Sr-doped monoclinic Hf0.75Zr0.25O2 (P21/c) with Sr on 3.12% of cation sites and charge-compensating vacancies on 1.56% of O sites, stress-free, Hf23Zr8SrO63 SQS supercell, one configuration by HSE06 on r2SCAN+rVV10 geometries (remark: not checked against measurements) -> ΔE vs. Pca2_1 -53.7 meV per formula unit